First-principles data

Cu4KS3 (space group No. 123), neutral missing K atom, simulation box of 32 atoms | PBEsol | average nearest-neighbor outward relaxation at the defect site: -0.003 Å | largest displacement of a host atom: 0.046 Å
Ga3PSb2 (space group No. 146), neutral missing Sb atom (site 2 of 2), simulation box of 24 atoms | r2SCAN | average nearest-neighbor outward relaxation at the defect site: -0.780 Å | largest displacement of a host atom: 2.565 Å
Rb4Au2SbBi (space group No. 38), neutral missing Sb atom, simulation box of 32 atoms | r2SCAN | average nearest-neighbor outward relaxation at the defect site: -0.297 Å | largest displacement of a host atom: 0.383 Å
Pb7SSe4Te2 (space group I4mm), neutral Se vacancy (site 4 of 4), 28-atom cell | r2SCAN (remark: doubtful: the cell, or its vacuum, may be too small for this result) | average nearest-neighbor outward relaxation at the defect site: -0.120 Å
CaMg2AsSb (space group P3m1), neutral Mg-on-Ca antisite, 45-atom cell | r2SCAN | average nearest-neighbor outward relaxation at the defect site: -0.055 Å | largest displacement of a host atom: 0.073 Å
Ga3Y (space group No. 221), neutral Ga-on-Y antisite, simulation box of 32 atoms | r2SCAN | average nearest-neighbor outward relaxation at the defect site: -0.092 Å | largest displacement of a host atom: 0.092 Å
FeZnPO5 (space group No. 2), neutral Fe-on-Zn antisite, simulation box of 32 atoms | r2SCAN | average nearest-neighbor outward relaxation at the defect site: 0.000 Å | largest displacement of a host atom: 0.463 Å
SnPb3Se3Te (space group No. 38), neutral Pb-on-Sn antisite, simulation box of 32 atoms | r2SCAN | average nearest-neighbor outward relaxation at the defect site: 0.044 Å | largest displacement of a host atom: 0.049 Å
Fe2RhAu (space group P4/mmm), neutral Au vacancy, 32-atom cell | PBEsol | average nearest-neighbor outward relaxation at the defect site: -0.069 Å | largest displacement of a host atom: 0.069 Å
AlYSi2 (space group No. 164), neutral missing Si atom (3-fold site), simulation box of 32 atoms | r2SCAN | average nearest-neighbor outward relaxation at the defect site: -0.101 Å | largest displacement of a host atom: 0.101 Å
RuCa2LiO6 (space group No. 14), neutral missing Ca atom, simulation box of 40 atoms | r2SCAN | average nearest-neighbor outward relaxation at the defect site: 0.064 Å | largest displacement of a host atom: 0.139 Å
Ni6PdCo (space group No. 65), neutral missing Co atom, simulation box of 32 atoms | PBEsol | average nearest-neighbor outward relaxation at the defect site: -0.013 Å | largest displacement of a host atom: 0.016 Å
AgSr4 (space group No. 221), neutral missing Ag atom, simulation box of 35 atoms | r2SCAN | average nearest-neighbor outward relaxation at the defect site: -0.056 Å | largest displacement of a host atom: 0.056 Å
Al4Ga2N3P3 (space group No. 8), neutral missing Al atom (site 4 of 4), simulation box of 48 atoms | r2SCAN (remark: doubtful: the result may have an error that comes from the set-up or the analysis) | average nearest-neighbor outward relaxation at the defect site: 0.375 Å
Mo4SSe6Te (space group No. 6), neutral missing Mo atom (site 3 of 4), simulation box of 24 atoms | r2SCAN+D3(BJ) (remark: doubtful: the cell, or its vacuum, may be too small for this result) | average nearest-neighbor outward relaxation at the defect site: -0.037 Å | largest displacement of a host atom: 0.398 Å
Ag4LaMg2Ca (space group No. 166), neutral missing Ag atom (14-fold site), simulation box of 32 atoms | r2SCAN | average nearest-neighbor outward relaxation at the defect site: 0.018 Å | largest displacement of a host atom: 0.238 Å
Al4P2AsSb (space group Amm2), neutral Al vacancy (next to 2 P and 2 Sb), 32-atom cell | r2SCAN | average nearest-neighbor outward relaxation at the defect site: -0.217 Å | largest displacement of a host atom: 0.499 Å
Sn3Ag12Mg (space group No. 123), neutral missing Ag atom (site 1 of 5), simulation box of 32 atoms | r2SCAN | average nearest-neighbor outward relaxation at the defect site: -0.019 Å | largest displacement of a host atom: 0.067 Å
Sn4TaSe10 (space group No. 164), neutral missing Se atom (site 4 of 5), simulation box of 45 atoms | r2SCAN+D3(BJ) | average nearest-neighbor outward relaxation at the defect site: 0.037 Å
ZnTiF6 (zinc hexafluorotitanate) (space group No. 225), neutral Zn-on-Ti antisite, simulation box of 32 atoms | r2SCAN (remark: doubtful: a reported test of magnetic order or of stability may not show what is said of it) | average nearest-neighbor outward relaxation at the defect site: 0.075 Å | largest displacement of a host atom: 0.075 Å
Zn2Au4ScMg (space group No. 166), neutral Mg-on-Zn antisite, simulation box of 32 atoms | r2SCAN | average nearest-neighbor outward relaxation at the defect site: -0.003 Å | largest displacement of a host atom: 0.232 Å
CrZrGe (space group No. 157), neutral missing Zr atom, simulation box of 27 atoms | r2SCAN | average nearest-neighbor outward relaxation at the defect site: -0.009 Å | largest displacement of a host atom: 0.197 Å
TiAl (titanium aluminide) (space group No. 141), neutral missing Al atom, simulation box of 36 atoms | r2SCAN | average nearest-neighbor outward relaxation at the defect site: -0.004 Å | largest displacement of a host atom: 0.058 Å
Fe3CrV4 (space group No. 123), neutral Fe-on-Cr antisite, simulation box of 32 atoms | PBEsol | average nearest-neighbor outward relaxation at the defect site: 0.009 Å | largest displacement of a host atom: 0.040 Å